Ca4Al6O13(100) on cubic GaN(100) | r2SCAN+rVV10 | ideal work of separation (W_sep): 2.32 J/m^2 | shortest film–substrate distance: 1.81 Å | interface dipole potential step ΔV: -1.20 eV
I4/mmm NbPd3(001) on I-4 ZnAl2Se4(100) | r2SCAN+rVV10 with HSE06 band edges (remark: this method failed a lab check: a barrier's change between two metals on one substrate) | Schottky barrier to the conduction band: 1.45 eV | Schottky barrier to the valence band: 1.78 eV
Mo(110) on LiPd(10-11) | r2SCAN+rVV10 | ideal work of separation (W_sep): 3.19 J/m^2 | shortest film–substrate distance: 2.60 Å | work function of Mo minus that of LiPd: 0.90 eV
YRh2(100) on K2MgH4(001) | r2SCAN+rVV10 | shortest film–substrate distance: 1.74 Å | interface dipole potential step ΔV: 3.90 eV
TbPO4(100) on hexagonal MoTe2(0001) | r2SCAN+rVV10 | ideal work of separation (W_sep): 0.41 J/m^2 | shortest film–substrate distance: 3.13 Å | interface dipole potential step ΔV: 0.09 eV
Nb2O5(001) on Ca2ZnN2(110) | r2SCAN+rVV10 | ideal work of separation (W_sep): 1.74 J/m^2 | shortest film–substrate distance: 1.98 Å | interface dipole potential step ΔV: 2.20 eV
PbTe(111)/Zr2N2S(0001) heterojunction | r2SCAN+rVV10 with HSE06 band edges | VBO (PbTe − Zr2N2S): 1.16 eV
film of Co2MnSn(100) on ThOSe(001) | r2SCAN+rVV10 with HSE06 band edges (remark: this method failed a lab check: a barrier's change between two metals on one substrate) | Schottky barrier to the conduction band: -0.02 eV | Schottky barrier to the valence band: 1.34 eV
SrxCa1−xSnO3 (x = 0.5)/SrHfO3 heterostructure on Sr0.5Ca0.5SnO3(001) | a dielectric-dependent hybrid + spin-orbit coupling (remark: this method failed a lab check: barrier for electrons) | CBO (SrHfO3 − Sr0.5Ca0.5SnO3): 1.980 eV
Ag/c-BN(001) Schottky junction | r2SCAN meta-GGA | interfacial energy γ: 5.73 J/m^2
AgGaTe2(101)/AgAlTe2(101) heterojunction, coincidence cell 2 | r2SCAN+rVV10 (remark: not checked against measurements) | VBO (AgGaTe2 − AgAlTe2): 0.23 eV | CBO (AgGaTe2 − AgAlTe2): -0.73 eV
CaZr0.5Sn0.5O3/LaScO3 on LaScO3(001) | a dielectric-dependent hybrid + spin-orbit coupling (remark: this method failed a lab check: barrier for electrons) | CBO (LaScO3 − CaZr0.5Sn0.5O3): 0.422 eV
Pbam PbZrO3(001), distorted by relaxation, on P4/mmm TiAl(110) | r2SCAN+rVV10 (remark: carriers leaked into the film; it rests on a soft mode; an idealized interface; this method failed its lab check) | ion-relaxed inverse interfacial capacitance Ci⁻¹: -1.8 m²/F | ΔEOT in the static (relaxed-ion) limit: -0.6 Å
NiP3/InAlAs2(001) Schottky junction | r2SCAN with HSE06 band edges (remark: this method failed its lab check) | Schottky barrier to the conduction band: 0.53 eV | Schottky barrier to the valence band: 0.83 eV
I4/mmm CaO2(001) on F-43m InP(110) | r2SCAN+rVV10 with HSE06 band edges | VBO (CaO2 − InP): -1.54 eV | CBO (CaO2 − InP): 2.19 eV
Hf on SiGe(001) | r2SCAN with HSE06 band edges | Schottky barrier to the conduction band: 0.25 eV | Schottky barrier to the valence band: 0.78 eV
NiWO4(120) on cubic HfO2(110) | r2SCAN+rVV10 | ideal work of separation (W_sep): 1.81 J/m^2 | shortest film–substrate distance: 1.91 Å | interface dipole potential step ΔV: 1.49 eV
CuGaS2(110)/AlP(110) heterojunction | HSE06 hybrid DFT (remark: this method missed its lab check) | CBO (CuGaS2 − AlP): 0.16 eV
film of Sn0.8Dy0.2O1.9 on GaN | r2SCAN with hybrid band edges (remark: a learned potential made the glass; 4f levels left out) | hole barrier height: 1.163 eV
film of NbRu(101) on NbRuSb(110) | r2SCAN+rVV10 with HSE06 band edges (remark: this method failed a lab check: a barrier's change between two metals on one substrate) | Schottky barrier to the conduction band: 0.08 eV | Schottky barrier to the valence band: 0.91 eV
amorphous Nb1O1.82N0.45 on GaN | r2SCAN with hybrid band edges (remark: a learned potential made the glass; this method failed a lab check: barrier for electrons) | electron barrier height: 0.322 eV
Si→N substitution at the Sc3Si5(11-20)/Si(001) junction interface, incorporated dose: 1.12x10^14 at/cm2 | HSE06 hybrid DFT (remark: another sort of site lies lower; an idealized interface; the same calculation in r2SCAN failed its lab check) | impurity segregation energy (interface minus bulk Sc3Si5): -0.16 eV
Ti3SiC2(10-12) on NdSb(100) | r2SCAN+rVV10 | ideal work of separation (W_sep): 1.52 J/m^2 | shortest film–substrate distance: 2.15 Å | work function of Ti3SiC2 minus that of NdSb: 0.56 eV
BAs(110) on CaF2(111) | r2SCAN+rVV10 | ideal work of separation (W_sep): 0.63 J/m^2 | shortest film–substrate distance: 1.47 Å | interface dipole potential step ΔV: 1.92 eV
HfO2/largely disordered Ca interface, with 4.5 O/nm² at the interface | r2SCAN meta-GGA (remark: a learned potential made the glass; this method failed its lab check) | eWF: 3.297 eV
Ge1−xSnx (x = 0.09375)/ZnS1−xTex (x = 0.4375) heterostructure on Ge(110) | HSE06 + spin-orbit coupling | VBO (Ge0.90625Sn0.09375 − ZnS0.5625Te0.4375): 1.348 eV | calculated energy gap of Ge0.90625Sn0.09375: 0.364 eV | calculated energy gap of ZnS0.5625Te0.4375: 2.203 eV
ThO2(111)–Al3Sc(111) interface | r2SCAN+rVV10 | interfacial separation: 2.11 Å
largely disordered AlHf on amorphous ZrO2 with 7 O/nm² between them | r2SCAN meta-GGA (remark: a learned potential made the glass) | separated-electrode WF: 4.109 eV
Ir(001) on SnO2(101) (rutile structure) | r2SCAN+rVV10 | interfacial separation: 1.54 Å
HfSiO4/crystalline Hf3AlC4 interface, with 2 O/nm² at the interface | r2SCAN with HSE06 band edges (remark: a learned potential made the glass; doubtful) | Schottky barrier to the valence band: 4.857 eV
W5Si3(100) on Sc2O3(100) | r2SCAN+rVV10 (remark: this method failed a lab check: work of separation) | ideal work of separation (W_sep): 2.04 J/m^2
P63/mcm Y5Ge3(0001) on I-42d SiO2(101) | r2SCAN+rVV10 | shortest film–substrate distance: 2.30 Å